{"compound": "wurtzite GaN", "system": "Sc-vacancy pair (Sc_Ga–Vac_Ga), charge 0, spin 3/2, about Cs symmetry, nucleus: Ga with 4 N at 1.92 to 1.94 Å, 3.9 Å from the atom with the most spin, mean of 2 alike", "method": "HSE06 hybrid DFT", "remark": "the isotropic part lacks core polarization", "⁶⁹Ga isotropic hyperfine coupling [MHz]": -32.4, "⁶⁹Ga anisotropic hyperfine parameter b (A∥ = a + 2b) [MHz]": -0.28}